compound	space group	method	remark	Pugh's ductility index (B/G)	longitudinal speed of sound [km/s]	vt [km/s]	Debye velocity [km/s]	T_Debye [K]	κph,min [W/mK]
Cu2SiTe3	Cc	r²SCAN+rVV10	-	2.14	4.15	2.22	2.48	251	0.55
tetragonal TiAu	P4/mmm	DFT (r2SCAN)	metallic, and in good metals electrons carry most of the heat	2.60	4.35	2.19	2.46	285	0.74